First-principles data

Formula, Symmetry, Functional, Resistivity at 300 K of a square wire 8 nm wide in r2SCAN [μΩ cm]
InRhTe2, P-3m1, r²SCAN, 59.4
B2 RhZn, -, r²SCAN, 15.2
Ti₂GeN, "P6₃/mmc, #194", r²SCAN, 23.1
PtAl₅, "I4/mcm, #140", r²SCAN, 19.2
ZrBe₅, "P6/mmm, #191", r²SCAN, 54.4
NaFe₂Al₆Si₃, "P6/mmm, #191", r²SCAN, 38.9
HfSbTe, "Immm, #71", r²SCAN, 87.3
ScNbB₄, "P6/mmm, #191", r²SCAN, 24.2
PdBe₄Cd, "F4̄3m, #216", r²SCAN, 32.9
rock-salt ScS, -, r²SCAN, 39.4
Sc₃PtBe₃Si₂, "P6̄2m, #189", r²SCAN, 55.1
Sc3AlBr3, Pm-3m, r²SCAN, 74.8
full-Heusler ScNi₂Sn, -, r²SCAN, 54.4
Ni₂BeSi₂, "P3̄m1, #164", r²SCAN, 21.9
LiMgIn2, P4/mmm, r²SCAN, 18.2
ZrGeSb, "P4/nmm, #129", r²SCAN, 37.3